compound & symmetry & method & worst-axis resistivity scaling figure of merit ρ0 × λ [×10⁻¹⁶ Ω m²] \\
\hline
orthorhombic CuZr2Sc & Immm, no. 71 & r2SCAN meta-GGA & 18.3 \\